{"formula": "substitutional Bi on the Ta site in amorphous Ni50Ta50", "case": "average over sites", "xc": "r2SCAN meta-GGA", "remark": "not checked against measurements; a learned potential made the glass; some hops end in hardly any well; only 2 sites gave a value; sites were chosen for an easy hop of the host's atom", "migration barrier into a neighboring Ta vacancy [eV]": 0.21}
{"formula": "substitutional Ge on the Ta site in amorphous Ta4N", "case": "average over sites", "xc": "PBEsol on r2SCAN geometries", "remark": "not checked against measurements; a learned potential made the glass; other atoms move most in some hops; some hops don't start from their lowest state; sites were chosen for an easy hop of the host's atom", "migration barrier into a neighboring Ta vacancy [eV]": 0.59}
{"formula": "substitutional W on the Ta site in amorphous Ru50Ta50", "case": "average over sites", "xc": "PBEsol on r2SCAN geometries", "remark": "not checked against measurements; a learned potential made the glass; only 1 site gave a value; sites were chosen for an easy hop of the host's atom", "migration barrier into a neighboring Ta vacancy [eV]": 1.13}
{"formula": "Y on Ta's site in amorphous Ru37Ta37N26", "case": "mean over sites", "xc": "PBEsol on r2SCAN geometries", "remark": "not checked against measurements; a learned potential made the glass; only 2 sites gave a value; sites were chosen for an easy hop of the host's atom", "migration barrier into a neighboring Ta vacancy [eV]": 0.38}